First-principles data

crystal & space group & system & method & remark & result & measured \\
\hline
trigonal InAsSSe2 & P3m1, no. 156 & - & optB88-vdW & - & effective mass of electrons 0.21 m0 & - \\
Ge$_{2}$SiN$_{4}$ & No. 122 & - & GW (G₀W₀@r2SCAN) & - & calculated minimum vertical band gap 4.677 eV; median ħω of optical transitions 10.98 eV & - \\
K$_{2}$BaMnV$_{2}$O$_{8}$ & No. 164 & (11-20) in-plane biaxial strain of +2% & HSE06 & - & calculated bandgap 3.9 eV & - \\
Sr2ScNbO6 & I4/m & - & r²SCAN & - & calculated bandgap 3.5 eV & - \\
SnGeSi2O8 & P3 & - & PBEsol & - & calculated bandgap 3.4 eV & - \\
TiTaNiGa5 & P4/mmm & - & TM & doubtful: it includes the strain energy of another functional's geometry & ΔH$_{f}$ -0.3 eV atom⁻¹ & - \\
PbCdF$_{4}$ & No. 123 & P = 10 GPa & PBEsol & - & calculated bandgap 2.9 eV & - \\
Mg$_{2}$ScCrO$_{6}$ & No. 12 & lattice fixed to that of Mg$_{2}$ScMoO$_{6}$ & PBEsol+DMFT & - & largest lasting magnetic moment of any d shell in the paramagnetic regime 1.087 μB; largest equal-time local magnetic moment of any d shell 1.883 μB; quasiparticle mass enhancement 2.760 & - \\
L12 PtNi$_{3}$ & No. 221 & -1.5% uniaxial deformation along [110] & PBEsol+SOC & - & net magnetic moment μ 0.5 μ_B/atom & unstrained PtNi3 (Cu3Au type (L1_2), ordered, Pm-3m): saturation moment per atom 0.38 μB (annealed, ordered; extrapolated to 0 K) \\
ZnN$_{6}$ & No. 5 & - & r²SCAN & - & harmonic mean of the directional hole effective masses 1.709 m0; median ħω of optical transitions 6.212 eV & - \\
C6H5BrN2 & P-1 & at 2 GPa & HISS+SOC & doubtful & effective mass of electrons 3.46 m0 & - \\
SrAuBi & P4/nmm & - & r2SCAN+SOC & doubtful: it includes the strain energy of another functional's geometry & ΔH$_{f}$ -0.7 eV atom⁻¹ & - \\
PbHg$_{3}$S$_{2}$Se$_{2}$ & No. 25 & Aem2 site ordering & r²SCAN & - & mean atomic volume 30 Å3/atom & - \\
C4H10Se & P1 & +1% biaxial strain in the (010) plane & TASK & - & harmonic mean of the directional hole effective masses 4.583 m0 & - \\
VW$_{2}$Si$_{6}$ & No. 71 & P = 4 GPa & LAK & - & electronic DOS in a window of about ±0.2 eV centered on the Fermi energy 0.272 states/eV per atom & - \\
Sc$_{3}$Hf$_{2}$ZrRu$_{3}$Ir$_{3}$ & No. 44 & - & HISS & - & electronic DOS in a window of about ±0.4 eV centered on the Fermi energy 0.108 states/eV per atom & - \\